## clean, distorted cubic TaN(100) surface, surface Ta atom (bonded to 5 N, and to O of the adsorbate; level with the adsorbate-free surface's top heavy atom) beside intact adsorbed NO, surface coverage 0.65 nm⁻²
PBEsol ΔSCF on r2SCAN+rVV10 geometries results
remark: its lab check passed, but had no case like this; the thin slab distorts; the surface is metastable, as it has a lower form; the slab is probably too thin, so it may be 0.4 eV off; its calibration, in a metal, may not carry over; a bond of the surface opens
Ta 4f7/2 binding energy (referenced to the Fermi level, calibrated to one measured line): 24.13 eV

## clean Ta(110) surface, surface Ta atom (bonded to 2 H and 10 Ta, and to P of the adsorbate; 0.2 Å above the adsorbate-free surface's top heavy atom) beside reacted PH3 (split into P (on Ta) and 3 × H (on Ta)), surface coverage 0.81 nm⁻²
r2SCAN ΔSCF on r2SCAN+rVV10 geometries results
remark: its lab check passed, but had no case like this; other products may be lower
Ta 4f7/2 binding energy (referenced to the Fermi level, calibrated to one measured line): 22.42 eV
Ta 4f7/2 CLS relative to the substrate component: 0.86 eV
initial-state part of BE(Ta 4f7/2) − BE(substrate Ta 4f7/2): 0.97 eV
screening component of the substrate-referenced tantalum 4f7/2 binding-energy shift: -0.11 eV